Computed values

formula & method & remark & thermochemical threshold at 0 K [eV] \\
\hline
the gas-phase dissociative ionization e⁻ + MnCp(OH) → Mn(OH)⁺ + Cp + 2 e⁻ & r2SCAN-D4//ωB97X-D3(BJ) & not checked against measurements & 10.65 \\